Computed values

zinc-blende indium monophosphide, H$_\text{i}$-Mg$_\text{In}$ pair, defect charge of 0 | r2SCAN (remark: such values missed their lab check, which had only other elements; one k-point can split like atoms by about 0.3 eV) | initial-state P 2p binding-energy shift from the perfect crystal (one atom 2.4 Å from the defect's centre): 0.54 eV | initial-state P 2p binding-energy shift from the perfect crystal (mean over 3 atoms 2.8 Å from the defect's centre): -0.39 eV | initial-state In 3d binding-energy shift from the perfect crystal (mean over 3 atoms 3.9 Å from the defect's centre): 0.09 eV | initial-state In 3d binding-energy shift from the perfect crystal (mean over 4 atoms 4.2 Å from the defect's centre): -0.03 eV | initial-state In 3d binding-energy shift from the perfect crystal (mean over 3 atoms 4.6 Å from the defect's centre): -0.05 eV